substrate-free HfO₂ film with a thickness of 6 cation layers, cut parallel to the (001) plane of the polar Pca21 crystal, polar c axis, 2 H₂O adsorbed on each surface per 26 Å² cell, surfaces labeled by the as-cut polarization; r2SCAN+rVV10 (remark: not checked against measurements; the film left that phase as it relaxed, and what it became depends on the search); mean bond length of O bound to 4 cations (at the polarization's positive face) 2.17 Å; mean Bader charge of O bound to 4 cations (at the polarization's positive face) -1.35 e; mean bond length of OH bound to 1 cation (at the polarization's positive face) 2.07 Å; mean Bader charge of OH bound to 1 cation (at the polarization's positive face) -0.66 e; mean bond length of OH bound to 2 cations (at the polarization's positive face) 2.08 Å; mean Bader charge of OH bound to 2 cations (at the polarization's positive face) -0.66 e
gas-phase dissociative ionization e⁻ + RhCp(C2H4)(CO) → RhCp(CO) + C2H4⁺ + 2 e⁻; PBE0-D3(BJ)//ωB97X-D3(BJ) (remark: not checked against measurements; a ground state's spin is unsure); thermochemical threshold energy at 0 K 12.28 eV